DFT results

Within r2SCAN with half a core hole, an O atom (of a hydroxyl; neighbours Ga at 2.08 Å (which has 5 O), Ga at 2.10 Å (5 O), Ga at 2.14 Å (5 O); H at 0.970 Å; 0.97 Å from the defect) at interstitial H (charge +1; as a hydroxyl; nearest metals Ga at 2.5 Å, Ga at 2.5 Å, Zn at 2.5 Å, Zn at 2.5 Å and Ga at 2.6 Å) in a-Ga-Zn-O (cation ratio Ga:Zn = 5:1) (broadened by 1 eV, energy scale aligned to the experimental peak of ZnO) (remark: not checked against measurements; a learned potential made the glass; includes a lasting rearrangement of the glass) is found to have a peak cross-section of the O K-edge absorption (1st of 3 peaks) of 1.38 Mb, a peak cross-section of the O K-edge absorption (2nd of 3 peaks) of 0.94 Mb and a peak cross-section of the O K-edge absorption (3rd of 3 peaks) of 0.65 Mb.
Within LAK with a full core hole on r2SCAN geometries, an O atom (of a hydroxyl; neighbours Zn at 2.06 Å (which has 4 O), Zn at 2.07 Å (4 O), In at 2.18 Å (6 O); H at 0.979 Å; 0.98 Å from the defect) at interstitial H (charge +1; as a hydroxyl; nearest metals Zn at 2.3 Å, Zn at 2.5 Å, Zn at 2.5 Å, Zn at 2.5 Å and In at 2.6 Å) in a-In-Zn-O (cation ratio In:Zn = 1:3) (broadened by 1 eV, energy scale aligned to the experimental peak of ZnO) (remark: not checked against measurements; a learned potential made the glass) is found to have a peak cross-section of the O K-edge absorption (the only peak) of 1.34 Mb.
An O atom (neighbours Zn at 1.94 Å (which has 4 O), Zn at 1.95 Å (4 O), Zn at 2.02 Å (4 O), In at 2.23 Å (6 O); 3.99 Å from the defect) at an O vacancy (charge 0; the missing O was bonded to 2 In and 2 Zn; nearest metals In at 1.2 Å, Zn at 2.0 Å, In at 2.5 Å, Zn at 2.7 Å and Zn at 3.6 Å) in a-In-Zn-O (cation ratio In:Zn = 1:5) (broadened by 1 eV, energy scale aligned to the experimental peak of ZnO) was studied in LAK with a full core hole on r2SCAN geometries (remark: not checked against measurements; a learned potential made the glass), where its peak cross-section of the O K-edge absorption (1st of 3 peaks) equals 0.95 Mb, its peak cross-section of the O K-edge absorption (2nd of 3 peaks) equals 0.98 Mb and its peak cross-section of the O K-edge absorption (3rd of 3 peaks) equals 0.38 Mb.
An O atom (of a hydroxyl; neighbours Ga at 1.86 Å (which has 4 O), Zn at 1.95 Å (4 O); H at 0.973 Å; 0.97 Å from the defect) at interstitial H (charge +1; as a hydroxyl; nearest metals Ga at 2.4 Å, Zn at 2.6 Å, Zn at 2.9 Å, Ga at 3.2 Å and Zn at 3.2 Å) in a-Ga-Zn-O (cation ratio Ga:Zn = 1:1) (broadened by 1 eV, energy scale aligned to the experimental peak of ZnO) was studied in r2SCAN with a full core hole (remark: not checked against measurements; a learned potential made the glass; includes a lasting rearrangement of the glass), where its peak cross-section of the O K-edge absorption (1st of 2 peaks) equals 1.60 Mb and its peak cross-section of the O K-edge absorption (2nd of 2 peaks) equals 0.44 Mb.
Within r2SCAN with half a core hole, an O atom (of a hydroxyl; neighbours In at 2.10 Å (which has 6 O), In at 2.14 Å (5 O); H at 0.995 Å; 1.0 Å from the defect) at interstitial H (charge +1; as a hydroxyl; nearest metals Zn at 2.6 Å, In at 2.6 Å, Ga at 2.6 Å, In at 2.7 Å and Zn at 2.8 Å) in InGaZnO4 in the amorphous state (broadened by 1 eV, energy scale aligned to the experimental peak of ZnO) (remark: not checked against measurements; a learned potential made the glass; includes a lasting rearrangement of the glass) is found to have a peak cross-section of the O K-edge absorption (1st of 2 peaks) of 0.55 Mb and a peak cross-section of the O K-edge absorption (2nd of 2 peaks) of 1.41 Mb.
Within r2SCAN with a full core hole, an O atom (neighbours Ga at 1.92 Å (which has 5 O), In at 2.12 Å (6 O), In at 2.17 Å (5 O)) in a-In-Ga-O (cation ratio In:Ga = 2:1) (non-defective cell, melt-quench realization 7, spectrum broadened by 1 eV, photon energies calibrated using the experimental ZnO peak) (remark: not checked against measurements; a learned potential made the glass) is found to have a peak cross-section of the O K-edge absorption (1st of 4 peaks) of 0.99 Mb, a peak cross-section of the O K-edge absorption (2nd of 4 peaks) of 0.68 Mb, a peak cross-section of the O K-edge absorption (3rd of 4 peaks) of 0.84 Mb and a peak cross-section of the O K-edge absorption (4th of 4 peaks) of 0.40 Mb.
An O atom (neighbours Ga at 1.82 Å (which has 4 O), Zn at 1.94 Å (4 O), Zn at 1.96 Å (4 O)) in a-Ga-Zn-O (cation ratio Ga:Zn = 1:2) (non-defective cell, melt-quench realization 4, spectrum broadened by 1 eV, photon energies calibrated using the experimental ZnO peak) was studied in r2SCAN with half a core hole (remark: not checked against measurements; a learned potential made the glass), where its peak cross-section of the O K-edge absorption (1st of 2 peaks) equals 0.96 Mb and its peak cross-section of the O K-edge absorption (2nd of 2 peaks) equals 1.09 Mb.
An O atom (of a hydroxyl; neighbours In at 2.15 Å (which has 6 O), In at 2.19 Å (5 O), Zn at 2.42 Å (5 O); H at 0.985 Å; 0.98 Å from the defect) at interstitial H (charge +1; as a hydroxyl; nearest metals In at 2.4 Å, In at 2.6 Å, Ga at 2.6 Å, Ga at 2.6 Å and Zn at 2.7 Å) in amorphous In-Ga-Zn oxide (In:Ga:Zn = 3:2:1) (1 eV broadening, energy scale calibrated to ZnO's measured peak) was studied in r2SCAN with a full core hole (remark: not checked against measurements; a learned potential made the glass), where its peak cross-section of the O K-edge absorption (1st of 3 peaks) equals 0.88 Mb, its peak cross-section of the O K-edge absorption (2nd of 3 peaks) equals 1.25 Mb and its peak cross-section of the O K-edge absorption (3rd of 3 peaks) equals 1.23 Mb.
The mean spectrum of 8 random O atoms in amorphous In-Ga-Zn oxide (In:Ga:Zn = 2:2:1) (defect-free, quenched sample 7, 1 eV broadening, energy scale calibrated to ZnO's measured peak) was studied in r2SCAN with half a core hole (remark: not checked against measurements; a learned potential made the glass), where its peak cross-section of the O K-edge absorption (1st of 2 peaks) equals 1.03 Mb and its peak cross-section of the O K-edge absorption (2nd of 2 peaks) equals 0.97 Mb.
An O atom (of a hydroxyl; neighbours Ga at 1.87 Å (which has 4 O), In at 2.17 Å (6 O); H at 0.983 Å; 0.98 Å from the defect) at interstitial H (charge +1; as a hydroxyl; nearest metals Ga at 2.3 Å, In at 2.6 Å, In at 2.8 Å, Ga at 3.1 Å and In at 3.2 Å) in amorphous mixed oxide of indium, gallium and zinc in the atomic proportions 2:1:1 (broadened by 1 eV, energy scale aligned to the experimental peak of ZnO) was studied in r2SCAN with a full core hole (remark: not checked against measurements; a learned potential made the glass; includes a lasting rearrangement of the glass), where its peak cross-section of the O K-edge absorption (the only peak) equals 1.47 Mb.
Within r2SCAN with half a core hole, an O atom (neighbours Ga at 1.90 Å (which has 5 O), Ga at 1.98 Å (4 O), In at 2.11 Å (5 O), Zn at 2.20 Å (5 O); 2.47 Å from the defect) at an O vacancy (charge 0; the missing O was bonded to 2 In and 2 Ga; nearest metals Ga at 1.6 Å, In at 1.8 Å, In at 2.5 Å, Ga at 2.8 Å and Zn at 2.9 Å) in amorphous mixed oxide of indium, gallium and zinc in the atomic proportions 2:3:1 (broadened by 1 eV, energy scale aligned to the experimental peak of ZnO) (remark: not checked against measurements; a learned potential made the glass) is found to have a peak cross-section of the O K-edge absorption (1st of 4 peaks) of 1.16 Mb, a peak cross-section of the O K-edge absorption (2nd of 4 peaks) of 1.00 Mb, a peak cross-section of the O K-edge absorption (3rd of 4 peaks) of 1.07 Mb and a peak cross-section of the O K-edge absorption (4th of 4 peaks) of 0.38 Mb.
Within LAK with a full core hole on r2SCAN geometries, an O atom (neighbours Ga at 1.89 Å (which has 4 O), Ga at 1.95 Å (5 O), In at 2.31 Å (6 O), In at 2.57 Å (6 O)) in a-In-Ga-O (cation ratio In:Ga = 1:5) (non-defective cell, melt-quench realization 7, spectrum broadened by 1 eV, photon energies calibrated using the experimental ZnO peak) (remark: not checked against measurements; a learned potential made the glass) is found to have a peak cross-section of the O K-edge absorption (1st of 2 peaks) of 1.31 Mb and a peak cross-section of the O K-edge absorption (2nd of 2 peaks) of 0.68 Mb.